First-principles data

SnAl₃ (Cmmm) by PET-OMat-S (machine-learned potential) → cell volume per atom 19.8 Å³/atom
Mn₄NiZn₅ (Cmmm), (001) biaxial strain, ε = +1% by DFT (PBEsol) → DOS near EF (about ±0.2 eV) 0.633 states/eV per atom, near-EF spin polarization -44.84 %, maximum local spin moment 2.725 μB, strain energy 0.284 meV per atom, half-trace of the in-plane stress tensor (compression negative) 0.531 GPa
InGaTe₂, 2D sheet by PBE+D3 (remark: doubtful) → electron affinity (EA) 4.07 eV
NbMo₃S₈ (Pmm2), +4.5% uniaxial deformation along [001] by PBE+D3(BJ) → cell volume per atom 18.0 Å³/atom
BaCaGa₂Bi₂ (P2/m) by PET-MAD-S 1.6 (machine-learned potential) → frequency of the lowest Γ-point optical mode (negative values denote imaginary frequencies) 36.18 cm^-1
V₂Fe₃CoGa₂ (R3m) by MACE-MPA-0 (machine-learned potential) (remark: without LO-TO splitting) → highest phonon wavenumber at q = 0 (without LO–TO splitting) 264 cm^-1
YBiMn₂O₇ (Imma) by PBE+U → computed Eg sampled on the k-grid (possibly larger than the full-zone gap, set to 0 when less than 0.1 eV) 0.41 eV
MgAg4Cd2Sn (R-3m), -1.5% uniaxial strain along [0001] by MACE-MPA-0 (machine-learned potential) → cell volume per atom 19.7 Å³/atom
stannite-type Cu₂FeGeSe₄ by HSE06 hybrid DFT → computed band gap Eg 1.08 eV
Tl3CeF6 (Fm-3m) by DFT (PBEsol) → cell volume per atom 22.5 Å³/atom
ZrSe₂ (P3̄m1) by PBE+D3(BJ) (remark: without LO-TO splitting) → highest phonon wavenumber at q = 0 (without LO–TO splitting) 250 cm^-1
trigonal Se by PBE+D3(BJ) (remark: doubtful: it relaxed to a cell whose proportions differ from the given one's by over 8%) → me* 0.10 m₀